Calculated properties

At the revPBE level, HfZr [P-6m2] (-1% biaxial strain in the (0001) plane) shows a density of states N(E) averaged over approximately E_F ± 0.2 eV of 0.912 states/eV per atom, an average v_F of 3.094 10⁵ m/s, a ΔE vs. the undeformed cell of 2.843 meV/atom and a mean in-plane stress σ_∥ (positive = tensile) of -1.816 GPa. According to PW91, MoPdGe [P4/nmm] (on the lattice of IrPdGe) has a density of states N(E) averaged over approximately E_F ± 0.2 eV of 0.814 states/eV per atom. At the BLYP level, NbWO4 [I-4m2] shows a density of states N(E) averaged over approximately E_F ± 0.2 eV of 0.250 states/eV per atom. At the PW91 level, CoZrNi2Si4 [Pm] shows a density of states N(E) averaged over approximately E_F ± 0.2 eV of 0.486 states/eV per atom. According to PBEsol, ZrN (zirconium mononitride) [P63/mmc] has a density of states N(E) averaged over approximately E_F ± 0.2 eV of 0.261 states/eV per atom. According to PBE, Pr2CN2O2 [P-3m1] has a density of states N(E) averaged over approximately E_F ± 0.2 eV of 1.253 states/eV per atom, a spin polarisation near the Fermi level of 100 % and a maximum atom-resolved spin moment of 2.120 Bohr magnetons. According to PBEsol, CaCuO2 [Cmcm] has a density of states N(E) averaged over approximately E_F ± 0.2 eV of 0.171 states/eV per atom. According to r2SCAN, TaPtSe4 [P2/m] has a density of states N(E) averaged over approximately E_F ± 0.2 eV of 0.556 states/eV per atom.